DFT results

With r²SCAN+U, we obtain for Tl2Co3ScF12 [C2/m] an occupation n_3d per Sc atom of 1.0, a centroid of the occupied Sc 3d PDOS (E<sub>F</sub> = 0) of -4.77 eV, an occupation n_2p per F atom of 5.7 and a centroid of the occupied F 2p PDOS (E<sub>F</sub> = 0) of -4.08 eV. With DFT-r2SCAN, we obtain for Sc3MnPt4 [P4/mmm] an occupation n_3d per Sc atom of 1.8, a centroid of the occupied Sc 3d PDOS (E<sub>F</sub> = 0) of -3.10 eV, an occupation n_3d per Mn atom of 5.4, a centroid of the occupied Mn 3d PDOS (E<sub>F</sub> = 0) of -3.56 eV, an occupation n_5d per Pt atom of 9.1 and a centroid of the occupied Pt 5d PDOS (E<sub>F</sub> = 0) of -3.76 eV. Calculations on Ce<sub>2</sub>K<sub>3</sub>LaSe<sub>6</sub> [No. 12] with r²SCAN+rVV10 yield an occupation n_4f per Ce atom of 1.2, a Ce 4f-band center vs. VBM (occupied states) of -0.23 eV, an occupation n_4p per Se atom of 4.8 and a Se 4p-band center vs. VBM (occupied states) of -2.59 eV. With DFT-r2SCAN, we obtain for NaPb<sub>4</sub>Rb<sub>3</sub> [No. 63] an occupation n_4p per Rb atom of 6.0, a Rb 4p-band center vs. VBM (occupied states) of -12.94 eV, an occupation n_6s per Pb atom of 1.7, a Pb 6s-band center vs. VBM (occupied states) of -8.03 eV, an occupation n_6p per Pb atom of 2.9 and a Pb 6p-band center vs. VBM (occupied states) of -1.46 eV. Calculations on C<sub>11</sub>H<sub>13</sub>BrO<sub>2</sub>Se [No. 9] with r²SCAN+rVV10 yield an occupation n_2p per C atom of 2.7, a C 2p-band center vs. VBM (occupied states) of -5.79 eV, an occupation n_1s per H atom of 0.6, a H 1s-band center vs. VBM (occupied states) of -6.06 eV, an occupation n_2p per O atom of 4.1 and an O 2p-band center vs. VBM (occupied states) of -5.27 eV. With DFT-r2SCAN, we obtain for InLaSr [No. 156] an occupation n_5d per La atom of 2.2, a centroid of the occupied La 5d PDOS (E<sub>F</sub> = 0) of -1.22 eV, an occupation n_4f per La atom of 0.1, a centroid of the occupied La 4f PDOS (E<sub>F</sub> = 0) of -0.59 eV, an occupation n_5s per In atom of 1.4 and a centroid of the occupied In 5s PDOS (E<sub>F</sub> = 0) of -5.02 eV. Calculations on Mg6SnBi2 [Immm] with r²SCAN+rVV10 yield an occupation n_5s per Sn atom of 1.7, a centroid of the occupied Sn 5s PDOS (E<sub>F</sub> = 0) of -8.44 eV, an occupation n_5p per Sn atom of 4.5, a centroid of the occupied Sn 5p PDOS (E<sub>F</sub> = 0) of -3.08 eV, an occupation n_6s per Bi atom of 1.9 and a centroid of the occupied Bi 6s PDOS (E<sub>F</sub> = 0) of -12.05 eV. Calculations on Al [No. 139] with DFT-r2SCAN yield an occupation n_3p per Al atom of 2.0 and a centroid of the occupied Al 3p PDOS (E<sub>F</sub> = 0) of -4.45 eV. With DFT-r2SCAN, we obtain for Ac<sub>3</sub>N<sub>8</sub>NpP<sub>2</sub> [No. 164] an occupation n_5f per Np atom of 3.8, a Np 5f-band center vs. VBM (occupied states) of -1.94 eV, an occupation n_3p per P atom of 1.1, a P 3p-band center vs. VBM (occupied states) of -5.56 eV, an occupation n_2p per N atom of 4.0 and a N 2p-band center vs. VBM (occupied states) of -3.28 eV. With r²SCAN+rVV10, we obtain for AgBaCl<sub>4</sub>K [No. 11] an occupation n_3p per K atom of 6.0, a K 3p-band center vs. VBM (occupied states) of -12.38 eV, an occupation n_4d per Ag atom of 9.9, an Ag 4d-band center vs. VBM (occupied states) of -2.00 eV, an occupation n_5p per Ba atom of 6.0 and a Ba 5p-band center vs. VBM (occupied states) of -11.58 eV. With r²SCAN+rVV10, we obtain for Bi<sub>3</sub>Pt<sub>2</sub>Sn [No. 6] an occupation n_5d per Pt atom of 9.0, a centroid of the occupied Pt 5d PDOS (E<sub>F</sub> = 0) of -3.70 eV, an occupation n_5s per Sn atom of 1.6, a centroid of the occupied Sn 5s PDOS (E<sub>F</sub> = 0) of -7.24 eV, an occupation n_5p per Sn atom of 2.5 and a centroid of the occupied Sn 5p PDOS (E<sub>F</sub> = 0) of -3.02 eV. With r²SCAN+U, we obtain for cryolite-type F<sub>6</sub>Na<sub>3</sub>Ti an occupation n_3d per Ti atom of 2.0, a Ti 3d-band center vs. VBM (occupied states) of -3.74 eV, an occupation n_2p per F atom of 5.7 and a F 2p-band center vs. VBM (occupied states) of -5.67 eV. Calculations on ClPbSe [No. 12] with r²SCAN+rVV10 yield an occupation n_6s per Pb atom of 2.0, a Pb 6s-band center vs. VBM (occupied states) of -7.44 eV, an occupation n_6p per Pb atom of 1.4, an occupation n_4p per Se atom of 4.3, a Se 4p-band center vs. VBM (occupied states) of -2.80 eV and an occupation n_3p per Cl atom of 5.5. Calculations on Tm2Mn2O7 [Fd-3m] with r²SCAN+U yield an occupation n_5d per Tm atom of 1.1, a Tm 5d-band center vs. VBM (occupied states) of -3.03 eV, an occupation n_3d per Mn atom of 4.7, a Mn 3d-band center vs. VBM (occupied states) of -3.63 eV, an occupation n_2p per O atom of 4.9 and an O 2p-band center vs. VBM (occupied states) of -2.43 eV. Calculations on Pd<sub>2</sub>PtY<sub>3</sub> [No. 11] with DFT-r2SCAN yield an occupation n_4d per Y atom of 1.9, a centroid of the occupied Y 4d PDOS (E<sub>F</sub> = 0) of -2.40 eV, an occupation n_4d per Pd atom of 9.3, a centroid of the occupied Pd 4d PDOS (E<sub>F</sub> = 0) of -3.37 eV, an occupation n_5d per Pt atom of 9.0 and a centroid of the occupied Pt 5d PDOS (E<sub>F</sub> = 0) of -3.50 eV. Calculations on Cr<sub>2</sub>MgO<sub>10</sub>P<sub>2</sub> [No. 1] with r²SCAN+U yield an occupation n_3d per Cr atom of 4.0, a Cr 3d-band center vs. VBM (occupied states) of -3.72 eV, an occupation n_3p per P atom of 1.0, a P 3p-band center vs. VBM (occupied states) of -6.27 eV, an occupation n_2p per O atom of 5.0 and an O 2p-band center vs. VBM (occupied states) of -4.00 eV. With r²SCAN+U+rVV10, we obtain for Cl<sub>15</sub>MnPa<sub>6</sub> [No. 42] an occupation n_3d per Mn atom of 5.7, a Mn 3d-band center vs. VBM (occupied states) of -2.18 eV, an occupation n_6d per Pa atom of 2.2, a Pa 6d-band center vs. VBM (occupied states) of -4.03 eV, an occupation n_5f per Pa atom of 1.8 and a Pa 5f-band center vs. VBM (occupied states) of -1.35 eV. With DFT-r2SCAN, we obtain for AlCa<sub>3</sub>N<sub>3</sub> [No. 176] an occupation n_3p per Al atom of 1.1, an Al 3p-band center vs. VBM (occupied states) of -2.13 eV, an occupation n_2p per N atom of 4.7 and a N 2p-band center vs. VBM (occupied states) of -1.23 eV. With r²SCAN+rVV10, we obtain for GeNa<sub>2</sub>Te<sub>4</sub>U [No. 10] an occupation n_5s per Te atom of 1.7, a Te 5s-band center vs. VBM (occupied states) of -10.72 eV, an occupation n_5p per Te atom of 4.5 and a Te 5p-band center vs. VBM (occupied states) of -2.18 eV. With r²SCAN+U+rVV10, we obtain for MgNiBr4 [R-3m] an occupation n_3d per Ni atom of 8.3, a Ni 3d-band center vs. VBM (occupied states) of -3.33 eV, an occupation n_4p per Br atom of 5.6 and a Br 4p-band center vs. VBM (occupied states) of -1.94 eV. Calculations on Co<sub>8</sub>MgY<sub>3</sub> [No. 160] with DFT-r2SCAN yield an occupation n_4d per Y atom of 2.5, a centroid of the occupied Y 4d PDOS (E<sub>F</sub> = 0) of -2.48 eV, an occupation n_3d per Co atom of 7.8 and a centroid of the occupied Co 3d PDOS (E<sub>F</sub> = 0) of -2.40 eV. With DFT-r2SCAN, we obtain for La<sub>4</sub>O<sub>12</sub>Ti<sub>3</sub> [No. 148] an occupation n_5d per La atom of 1.1, a La 5d-band center vs. VBM (occupied states) of -2.47 eV, an occupation n_4f per La atom of 0.2, a La 4f-band center vs. VBM (occupied states) of -1.53 eV, an occupation n_3d per Ti atom of 1.9 and a Ti 3d-band center vs. VBM (occupied states) of -2.85 eV. With r²SCAN+U, we obtain for F<sub>11</sub>Ni<sub>6</sub>O [No. 6] an occupation n_3d per Ni atom of 8.1, a Ni 3d-band center vs. VBM (occupied states) of -2.35 eV, an occupation n_2p per O atom of 4.8, an O 2p-band center vs. VBM (occupied states) of -3.11 eV, an occupation n_2p per F atom of 5.7 and a F 2p-band center vs. VBM (occupied states) of -3.87 eV. With DFT-r2SCAN, we obtain for Ni<sub>8</sub>Rh<sub>2</sub>Ru [No. 12] an occupation n_3d per Ni atom of 8.8, a centroid of the occupied Ni 3d PDOS (E<sub>F</sub> = 0) of -2.24 eV, an occupation n_4d per Ru atom of 7.3, a centroid of the occupied Ru 4d PDOS (E<sub>F</sub> = 0) of -3.04 eV, an occupation n_4d per Rh atom of 8.3 and a centroid of the occupied Rh 4d PDOS (E<sub>F</sub> = 0) of -3.12 eV. With DFT-r2SCAN, we obtain for Mg<sub>3</sub>Zn<sub>13</sub> [No. 38] an occupation n_3d per Zn atom of 10 and a centroid of the occupied Zn 3d PDOS (E<sub>F</sub> = 0) of -7.79 eV. Calculations on Br<sub>5</sub>CoK<sub>2</sub> [No. 107] with r²SCAN+U+rVV10 yield an occupation n_3p per K atom of 6.0, a K 3p-band center vs. VBM (occupied states) of -12.71 eV, an occupation n_3d per Co atom of 7.3, a Co 3d-band center vs. VBM (occupied states) of -3.69 eV, an occupation n_4p per Br atom of 5.5 and a Br 4p-band center vs. VBM (occupied states) of -1.91 eV. With r²SCAN+U, we obtain for CoLaO<sub>6</sub>RuSr [No. 7] an occupation n_4d per Ru atom of 5.6, a Ru 4d-band center vs. VBM (occupied states) of -4.22 eV, an occupation n_2p per O atom of 5.0 and an O 2p-band center vs. VBM (occupied states) of -2.92 eV. Calculations on GaMn<sub>4</sub>Ti<sub>5</sub> [No. 123] with DFT-r2SCAN yield an occupation n_3d per Ti atom of 2.9, a centroid of the occupied Ti 3d PDOS (E<sub>F</sub> = 0) of -1.76 eV, an occupation n_3d per Mn atom of 5.9, a centroid of the occupied Mn 3d PDOS (E<sub>F</sub> = 0) of -1.73 eV, an occupation n_4s per Ga atom of 1.2 and a centroid of the occupied Ga 4s PDOS (E<sub>F</sub> = 0) of -6.99 eV. With DFT-r2SCAN, we obtain for Ag3Zn12Ga [P4/mmm] an occupation n_4p per Ga atom of 3.4 and a centroid of the occupied Ga 4p PDOS (E<sub>F</sub> = 0) of -4.10 eV. With r²SCAN+rVV10, we obtain for Ba<sub>2</sub>MnPt<sub>3</sub>Sb<sub>4</sub> [No. 115] an occupation n_5p per Ba atom of 6.0, a centroid of the occupied Ba 5p PDOS (E<sub>F</sub> = 0) of -13.50 eV, an occupation n_3d per Mn atom of 5.5, a centroid of the occupied Mn 3d PDOS (E<sub>F</sub> = 0) of -3.47 eV, an occupation n_5d per Pt atom of 9.2 and a centroid of the occupied Pt 5d PDOS (E<sub>F</sub> = 0) of -3.40 eV. Calculations on Al<sub>3</sub>Ga<sub>4</sub>Y<sub>2</sub> [No. 64] with DFT-r2SCAN yield an occupation n_3p per Al atom of 2.1 and a centroid of the occupied Al 3p PDOS (E<sub>F</sub> = 0) of -4.02 eV. Calculations on Sc6P3TeS2 [C2/m] with DFT-r2SCAN yield an occupation n_3d per Sc atom of 1.9, a centroid of the occupied Sc 3d PDOS (E<sub>F</sub> = 0) of -3.31 eV, an occupation n_3p per P atom of 4.1, a centroid of the occupied P 3p PDOS (E<sub>F</sub> = 0) of -3.55 eV, an occupation n_5s per Te atom of 1.7 and a centroid of the occupied Te 5s PDOS (E<sub>F</sub> = 0) of -12.71 eV.